{"compound": "amorphous Si3N4, surface groups: 4.3 NH2/nm² + 4.3 NH/nm²", "system": "reaction [C2H3O2]* + MoOF4 → F* + [C2H3O2]MoOF3 at a full inhibitor layer of acetic acid (bound by AcOH + NH2* → C2H3O2* + NH3; 4.3 per nm²), 1.16 nm² supercell", "method": "HSE06-D3(BJ)//r²SCAN+rVV10", "remark": "not checked against measurements; a higher saddle may lie on the way; an unconfirmed saddle; its edge-sharing tetrahedra may be unusually reactive; its electronic state is in doubt; one patch of a glass that a learned potential made; the slab has a lower form", "transition-state energy (relative to the separated reactants) [eV]": 0.97, "activation barrier (from the adsorbed state) [eV]": 2.19}